{"formula": "splitting of surface-bound SiH₃N(CH₃)₂ into adsorbed SiH₂N(CH₃)₂ and one hydrogen adatom on the silicon-terminated (112) face of tetragonal WSi₂ precovered with 12.9 oxygen atoms per square nanometer", "case": "surface cell area 1.24 nm²", "xc": "harmonic transition-state theory on r²SCAN+rVV10//rev-vdW-DF2", "remark": "the same calculation in rev-vdW-DF2 missed its lab check on clean surfaces' barriers; the surface itself rearranges; may include a further rebuilding of the surface; may be too fast, as any rise to the separated fragments isn't counted", "log10(kf/s⁻¹) at 200 °C": -1.2, "log10(kf/s⁻¹) at 300 °C": 1.2, "log10(kf/s⁻¹) at 400 °C": 2.9}
{"formula": "reaction Si₃H₈* → SiH₃SiH₂* + SiH₃* on Si/Ti-terminated C54-TiSi₂(131) (axes a < b < c)", "xc": "harmonic transition-state theory on RPBE//rev-vdW-DF2", "remark": "it probably has a faster way to split; only an estimate, as no saddle converged", "log10(kf/s⁻¹) at 200 °C": 11.1, "log10(kf/s⁻¹) at 300 °C": 11.4, "log10(kf/s⁻¹) at 400 °C": 11.6, "common logarithm of the reaction probability per molecule striking the surface from the gas at 300 °C": -2.3}
{"formula": "the reaction RhCl(PF3)2* + Si* → Rh(PF3)2* + SiCl* on Rh(211) precovered with 4.5 Si per nm²", "case": "1.78 nm² cell", "xc": "harmonic transition-state theory on optB88-vdW//rev-vdW-DF2", "remark": "the same calculation in rev-vdW-DF2 missed its lab check on clean surfaces' barriers; a bond is so stretched that an adsorbate may be little more than its pieces; it may split as it lands; may be too fast, as any rise to the separated fragments isn't counted", "log10(kf/s⁻¹) at 200 °C, per site at unit coverages": 6.4, "log10(kf/s⁻¹) at 300 °C, per site at unit coverages": 7.5, "log10(kf/s⁻¹) at 400 °C, per site at unit coverages": 8.3}
{"formula": "splitting of surface-bound SiCl₄ into adsorbed SiCl₃ and one chlorine adatom on the silicon-terminated (112) face of tetragonal MoSi₂ precovered with 6.5 bromine atoms per square nanometer", "case": "surface cell area 1.24 nm²", "xc": "harmonic transition-state theory on rev-vdW-DF2", "remark": "this method missed its lab check on clean surfaces' barriers; the surface itself rearranges; the layer has a lower arrangement that the search missed; the layer rearranges into a higher form than its reference, and a lower one may exist; may be too fast, as any rise to the separated fragments isn't counted", "log10(kf/s⁻¹) at 200 °C": -7.7, "log10(kf/s⁻¹) at 300 °C": -4.4, "log10(kf/s⁻¹) at 400 °C": -2.0}
{"formula": "bond scission in cyclo[CH(SiI₃)CHCHCHCH]* giving (Cp)* and SiI₃* on the Si-terminated (210) facet of HfSi (cell edges b < c < a)", "xc": "harmonic transition-state theory on optB88-vdW//rev-vdW-DF2", "remark": "the same calculation in rev-vdW-DF2 missed its lab check on barriers; it probably has a faster way to split; further bonds break past the saddle", "log10(kf/s⁻¹) at 200 °C": 9.0, "log10(kf/s⁻¹) at 300 °C": 9.8, "log10(kf/s⁻¹) at 400 °C": 10.4, "common logarithm of the reaction probability per molecule striking the surface from the gas at 300 °C": 0.0}
{"formula": "reaction Cu(hfac)2* + H* → Cu(hfac)* + Hhfac* on Cu(111)", "case": "Hhfac: hexafluoroacetylacetone (enol), hfac: hexafluoroacetylacetonate", "xc": "harmonic transition-state theory on rev-vdW-DF2", "remark": "this method missed its lab check on barriers; a lower path, on which other bonds change too, may exist; a lower minimum lies just before the saddle; only an estimate, as no saddle converged", "log10(kf/s⁻¹) at 200 °C, per site at unit coverages": 2.0, "log10(kf/s⁻¹) at 300 °C, per site at unit coverages": 4.0, "log10(kf/s⁻¹) at 400 °C, per site at unit coverages": 5.4}
{"formula": "reaction Ir(acac)3* → Ir(CH₃C(O)CC(CH₃)O)(acac)2* + H* on Ir(211) precovered with 1.1 acac per nm²", "case": "1.82 nm² cell, acac: acetylacetonate", "xc": "harmonic transition-state theory on RPBE//rev-vdW-DF2", "remark": "may be too fast, as any rise to the separated fragments isn't counted; the reactant is unbound in this method, so this means little", "log10(kf/s⁻¹) at 200 °C": 5.3, "log10(kf/s⁻¹) at 300 °C": 6.7, "log10(kf/s⁻¹) at 400 °C": 7.7}
{"formula": "CC(O)CHC(CF)O* → CC(O)CHC(C)O* + F* on Al/Cu-terminated η2-CuAl(001) (axes b < c < a)", "xc": "harmonic transition-state theory on rev-vdW-DF2", "remark": "this method missed its lab check on barriers; the surface itself rearranges", "log10(kf/s⁻¹) at 200 °C": 12.2, "log10(kf/s⁻¹) at 300 °C": 12.4, "log10(kf/s⁻¹) at 400 °C": 12.6, "log10 kb (s⁻¹ per site, unit coverages) at 300 °C": -6.8}
{"formula": "reaction Hf(CH3)2Cp2* → Hf(cyclo[CCHCHCHCH])(CH3)2(Cp)* + H* on Hf/N-terminated HfN(100)", "xc": "harmonic transition-state theory on optB88-vdW//rev-vdW-DF2", "remark": "the same calculation in rev-vdW-DF2 missed its lab check on barriers; an adsorbed state has a lower form, perhaps behind a barrier; the saddle has no imaginary mode on a rigid slab", "log10(kf/s⁻¹) at 200 °C": 6.2, "log10(kf/s⁻¹) at 300 °C": 7.1, "log10(kf/s⁻¹) at 400 °C": 7.7}
{"formula": "the reaction Ru(C6H6)(tmm)* → Ru(CH2C(CH)CH2)(C6H6)* + H* on Ru(0001) precovered with 7.5 NH per nm²", "case": "1.59 nm² cell, tmm: trimethylenemethane", "xc": "harmonic transition-state theory on RPBE//rev-vdW-DF2", "remark": "the layer has a lower arrangement that the search missed; may be too fast, as any rise to the separated fragments isn't counted; the reactant is unbound in this method, so this means little", "log10(kf/s⁻¹) at 200 °C": 8.4, "log10(kf/s⁻¹) at 300 °C": 9.1, "log10(kf/s⁻¹) at 400 °C": 9.7}
{"formula": "the reaction AlH(CH3)2Cl* → Al(CH3)2Cl* + H* on Al-terminated Al3Ta(110)", "xc": "harmonic transition-state theory on r²SCAN+rVV10//rev-vdW-DF2", "remark": "the same calculation in rev-vdW-DF2 missed its lab check on barriers", "log10(kf/s⁻¹) at 200 °C": 9.3, "log10(kf/s⁻¹) at 300 °C": 9.7, "log10(kf/s⁻¹) at 400 °C": 10.0, "log10 kb (s⁻¹ per site, unit coverages) at 300 °C": 9.7}
{"formula": "surface step CoH(PF₃)₄(ads) → CoH(PF₃)₃(ads) + PF₃(ads) on Co/Si-terminated CoSi(100) with a preadsorbed PF₃ coverage of 2.6 nm⁻²", "case": "surface cell area 1.56 nm²", "xc": "harmonic transition-state theory on rev-vdW-DF2", "remark": "this method missed its lab check on clean surfaces' barriers; an earlier saddle may be higher; may be too fast, as any rise to the separated fragments isn't counted", "log10(kf/s⁻¹) at 200 °C": 12.1, "log10(kf/s⁻¹) at 300 °C": 12.2, "log10(kf/s⁻¹) at 400 °C": 12.3}
{"formula": "reaction Mo(N(CH3)2)4* → Mo(CH3NCH2)(N(CH3)2)3* + H* on Mo(321) precovered with 3.0 N(CH3)2 per nm²", "case": "surface cell area 1.67 nm²", "xc": "harmonic transition-state theory on optB88-vdW//rev-vdW-DF2", "remark": "the same calculation in rev-vdW-DF2 missed its lab check on clean surfaces' barriers; may be too fast, as any rise to the separated fragments isn't counted", "log10(kf/s⁻¹) at 200 °C": 8.3, "log10(kf/s⁻¹) at 300 °C": 9.0, "log10(kf/s⁻¹) at 400 °C": 9.6, "log₁₀ of the reaction probability per gas-surface collision at 300 °C, without blocking by the layer": 0.0}
{"formula": "reaction Ti(CH3)Cl3* → Ti(CH3)Cl2* + Cl* on Al-terminated γ-TiAl(110) precovered with 8.8 H per nm²", "case": "surface cell area 1.37 nm²", "xc": "harmonic transition-state theory on rev-vdW-DF2", "remark": "this method missed its lab check on clean surfaces' barriers; may be too fast, as any rise to the separated fragments isn't counted", "log10(kf/s⁻¹) at 200 °C": 7.3, "log10(kf/s⁻¹) at 300 °C": 8.3, "log10(kf/s⁻¹) at 400 °C": 9.0, "log₁₀ of the reaction probability per gas-surface collision at 300 °C, without blocking by the layer": 0.0}
{"formula": "CHCHCHCHCHCH* → CHCHCHCHCHC* + H* on Pt(111)", "xc": "harmonic transition-state theory on rev-vdW-DF2", "remark": "this method missed its lab check on barriers", "log10(kf/s⁻¹) at 200 °C": 7.0, "log10(kf/s⁻¹) at 300 °C": 8.1, "log10(kf/s⁻¹) at 400 °C": 8.8, "log10 kb (s⁻¹ per site, unit coverages) at 300 °C": 5.8}
{"formula": "the reaction CHN(CH)CHCHN* → CHN(C)CHCHN* + H* on Co/Si-terminated CoSi2(110)", "xc": "harmonic transition-state theory on rev-vdW-DF2", "remark": "this method missed its lab check on barriers", "log10(kf/s⁻¹) at 200 °C": 4.5, "log10(kf/s⁻¹) at 300 °C": 6.0, "log10(kf/s⁻¹) at 400 °C": 7.1}
{"formula": "the reaction AlH(N(CH3)2)2* → AlH(N(CH3)2)* + N(CH3)2* on Al-terminated D023-ZrAl3(110)", "xc": "harmonic transition-state theory on RPBE//rev-vdW-DF2", "log10(kf/s⁻¹) at 200 °C": 5.9, "log10(kf/s⁻¹) at 300 °C": 7.3, "log10(kf/s⁻¹) at 400 °C": 8.3, "log10 kb (s⁻¹ per site, unit coverages) at 300 °C": 5.5, "common logarithm of the reaction probability per molecule striking the surface from the gas at 300 °C": 0.0}
{"formula": "the reaction RuCl4* + Al* → RuCl3* + AlCl* on Al/Ru-terminated RuAl(110)", "xc": "harmonic transition-state theory on optB88-vdW//rev-vdW-DF2", "remark": "the same calculation in rev-vdW-DF2 missed its lab check on barriers", "log10(kf/s⁻¹) at 200 °C, per site at unit coverages": 6.7, "log10(kf/s⁻¹) at 300 °C, per site at unit coverages": 7.9, "log10(kf/s⁻¹) at 400 °C, per site at unit coverages": 8.8, "log10 kb (s⁻¹ per site, unit coverages) at 300 °C": 6.6}
{"formula": "the reaction AlH(N(CH3)2)* → Al(N(CH3)2)* + H* on Al-terminated NiAl(100)", "xc": "harmonic transition-state theory on optB88-vdW//rev-vdW-DF2", "remark": "the same calculation in rev-vdW-DF2 missed its lab check on barriers", "log10(kf/s⁻¹) at 200 °C": 10.2, "log10(kf/s⁻¹) at 300 °C": 10.8, "log10(kf/s⁻¹) at 400 °C": 11.2, "log10 kb (s⁻¹ per site, unit coverages) at 300 °C": 9.2}
{"formula": "CH₃NHCCH* → CH₃NCCH* + H* on Al/Cu-terminated θ-CuAl₂(101)", "xc": "harmonic transition-state theory on r²SCAN+rVV10//rev-vdW-DF2", "remark": "the same calculation in rev-vdW-DF2 missed its lab check on barriers; the surface itself rearranges", "log10(kf/s⁻¹) at 200 °C": 0.2, "log10(kf/s⁻¹) at 300 °C": 2.4, "log10(kf/s⁻¹) at 400 °C": 3.9, "log10 kb (s⁻¹ per site, unit coverages) at 300 °C": 1.3, "common logarithm of the reaction probability per molecule striking the surface from the gas at 300 °C": 0.0}
{"formula": "reaction Ta(NH3)Cp(CO)4* → Ta(NH3)Cp(CO)3* + CO* on N-terminated ε-TaN(10-11)", "xc": "harmonic transition-state theory on r²SCAN+rVV10//rev-vdW-DF2", "remark": "the same calculation in rev-vdW-DF2 missed its lab check on barriers", "log10(kf/s⁻¹) at 200 °C": 10.9, "log10(kf/s⁻¹) at 300 °C": 11.2, "log10(kf/s⁻¹) at 400 °C": 11.4, "log10 kb (s⁻¹ per site, unit coverages) at 300 °C": -4.4}
{"formula": "surface reaction Si₂H₆_ad → SiH₃SiH₂_ad + H_ad on Si-terminated TaSi₂(10-12) in the presence of 6.5 coadsorbed I per nm²", "case": "surface cell area 1.53 nm²", "xc": "harmonic transition-state theory on rev-vdW-DF2", "remark": "this method missed its lab check on clean surfaces' barriers; the surface itself rearranges; an adsorbed state may be short-lived; the layer rearranges into a higher form than its reference, and a lower one may exist; the search may have missed a lower arrangement of the layer", "log10(kf/s⁻¹) at 200 °C": -1.7, "log10(kf/s⁻¹) at 300 °C": 0.4, "log10(kf/s⁻¹) at 400 °C": 1.8, "log10 kb (s⁻¹ per site, unit coverages) at 300 °C": 9.2}
{"formula": "loss of one H atom from adsorbed CHNH₂ to the surface, forming CHNH* and H*, on Al-terminated Ni₂Al₃(10-11)", "xc": "harmonic transition-state theory on rev-vdW-DF2", "remark": "this method missed its lab check on barriers", "log10(kf/s⁻¹) at 200 °C": 4.0, "log10(kf/s⁻¹) at 300 °C": 5.7, "log10(kf/s⁻¹) at 400 °C": 6.8, "log10 kb (s⁻¹ per site, unit coverages) at 300 °C": -2.9}
{"formula": "the reaction SiHCl3* → SiHCl2* + Cl* on Si-terminated NiSi2(111) precovered with 8.7 Cl per nm²", "case": "1.15 nm² cell", "xc": "harmonic transition-state theory on optB88-vdW//rev-vdW-DF2", "remark": "the same calculation in rev-vdW-DF2 missed its lab check on clean surfaces' barriers; the surface itself rearranges; the barrier may be too high, as the path starts above the reactants' lowest state; the layer rearranges into a higher form than its reference, and a lower one may exist", "log10(kf/s⁻¹) at 200 °C": -19.3, "log10(kf/s⁻¹) at 300 °C": -13.9, "log10(kf/s⁻¹) at 400 °C": -10.1}
{"formula": "reaction TiCpCl3* + H* → TiCpCl2* + HCl* on Si-terminated TiSi(210) (axes b < c < a)", "xc": "harmonic transition-state theory on RPBE//rev-vdW-DF2", "remark": "only an estimate, as no saddle converged", "log10(kf/s⁻¹) at 200 °C, per site at unit coverages": 0.0, "log10(kf/s⁻¹) at 300 °C, per site at unit coverages": 2.5, "log10(kf/s⁻¹) at 400 °C, per site at unit coverages": 4.3, "log10 kb (s⁻¹ per site, unit coverages) at 300 °C": 6.7}
{"formula": "reaction Ni(CH3C(O)CHC(CH2)O)* → Ni* + CH3C(O)CHC(CH2)O* on Ni/Si-terminated NiSi(010) (axes b < a < c)", "xc": "harmonic transition-state theory on RPBE//rev-vdW-DF2", "log10(kf/s⁻¹) at 200 °C": 12.9, "log10(kf/s⁻¹) at 300 °C": 13.1, "log10(kf/s⁻¹) at 400 °C": 13.1, "log10 kb (s⁻¹ per site, unit coverages) at 300 °C": 6.6}
{"formula": "surface reaction Nb(CH₃)₃Cl₂(a) → Nb(CH₃)₂Cl₂(a) + CH₃(a) on Si-terminated NbSi₂(10-12) with Cl preadsorbed at 7.8 atoms nm⁻²", "case": "surface cell area 1.53 nm²", "xc": "harmonic transition-state theory on rev-vdW-DF2", "remark": "this method missed its lab check on clean surfaces' barriers; the surface itself rearranges; an adsorbed state may be short-lived; the layer has a lower arrangement that the search missed; DFT didn't follow the whole path; may be too fast, as any rise to the separated fragments isn't counted", "log10(kf/s⁻¹) at 200 °C": 6.2, "log10(kf/s⁻¹) at 300 °C": 7.3, "log10(kf/s⁻¹) at 400 °C": 8.0}